DFT results

Hf2Te2SeS7 (P1) by SCAN (remark: doubtful: it includes the strain energy of another functional's geometry) → mixing energy relative to HfTeSe4 and HfTeS4 in the C2/m structure -5.882 meV atom⁻¹